DFT results

compound & space group & system & functional & result \\
\hline
Zr$_2$MoAu & Fm$\bar{3}$m & on the lattice of Ti2MoAu & r2SCAN-L & density of states within about 0.2 eV of the Fermi level 0.682 states/eV per atom; mean Fermi velocity 4.600 10⁵ m/s \\
LaPdGaSi & R3m & - & DFT (r2SCAN) & density of states within about 0.2 eV of the Fermi level 0.405 states/eV per atom; mean Fermi velocity 5.685 10⁵ m/s; Drude plasma energy (mean over directions) 4.309 eV; Drude plasma energy (in the basal plane) 4.718 eV; Drude plasma energy (along c) 3.343 eV; resistivity times mean free path, ρλ (mean over directions) 16.50 10⁻¹⁶ Ω m² \\
CaNiRuGe$_2$ & I$\bar{4}$m2 & - & DFT (r2SCAN) & density of states within about 0.2 eV of the Fermi level 0.338 states/eV per atom; Drude plasma energy (mean over directions) 4.044 eV; Drude plasma energy (in the basal plane) 3.722 eV; Drude plasma energy (along c) 4.620 eV; resistivity times mean free path, ρλ (mean over directions) 17.98 10⁻¹⁶ Ω m²; resistivity times mean free path, ρλ (in the basal plane) 20.16 10⁻¹⁶ Ω m² \\
A15 V$_3$Ir & - & +2.25% shear strain between [001] and [110] & DFT (r2SCAN) & density of states within about 0.2 eV of the Fermi level 0.519 states/eV per atom; energy relative to the unstrained cell 2.355 meV/atom; shear stress 2.496 GPa \\